First-principles data

At the r²SCAN level, Ba2TeSe (space group P4/mmm) shows a highest zone-center phonon frequency of the computed cell of 121.3 cm⁻¹ and a mixing energy relative to BaTe and BaSe in the Fm-3m structure of 37.40 meV atom⁻¹.
At the GGA-PBE level, SnSiC2 (space group P-4m2) shows a highest zone-center phonon frequency of the computed cell of 697.1 cm⁻¹ and a mixing energy relative to SiC and SnC in the F-43m structure of 110.2 meV atom⁻¹.
At the rigid-ion Morse (force field) level, Si2GeO6 (space group C2) shows a highest zone-center phonon frequency of the computed cell of 1049 cm⁻¹ and a mixing energy relative to SiO2 and GeO2 in the P3221 structure of 7.774 meV atom⁻¹.
At the MACE-MPA-0+D3(BJ) (machine-learned potential) level, P2TaNbO8 (space group Immm) shows a highest zone-center phonon frequency of the computed cell of 663.9 cm⁻¹.
At the MACE-MPA-0 (machine-learned potential) level, AlSc3Y2La2O12 (space group P-4) shows a highest zone-center phonon frequency of the computed cell of 797.7 cm⁻¹.
At the PBE+D3(BJ) level, TlAg3 (space group Fm-3m) shows a highest zone-center phonon frequency of the computed cell of 129.7 cm⁻¹.
According to PET-OMat-S (machine-learned potential), CrGe2S3 (space group Immm) has a highest zone-center phonon frequency of the computed cell of 242.5 cm⁻¹.
According to PET-OMAD-S (machine-learned potential), In3AlSc2Y2N8 (space group P2) has a highest zone-center phonon frequency of the computed cell of 659.5 cm⁻¹.
According to PET-MAD-S 1.6 (machine-learned potential), HfTa3WC5 (space group Imm2) has a highest zone-center phonon frequency of the computed cell of 633.9 cm⁻¹.
At the r²SCAN level, In3YN4 (space group Pm-3m) shows a highest zone-center phonon frequency of the computed cell of 497.9 cm⁻¹ and a mixing energy relative to YN and InN in the Fm-3m structure of 31.95 meV atom⁻¹.
At the GGA-PBEsol level, AlGaInScN4 (space group P2/m) shows a highest zone-center phonon frequency of the computed cell of 627.3 cm⁻¹ and a mixing energy relative to ScIn2AlN4 and ScGa2AlN4 in the P2/m structure of -6.378 meV atom⁻¹.
At the PET-OMAD-S (machine-learned potential) level, Cd4Te3Se (space group P-43m) shows a highest zone-center phonon frequency of the computed cell of 164.4 cm⁻¹ and a mixing energy relative to CdTe and CdSe in the F-43m structure of 10.43 meV atom⁻¹.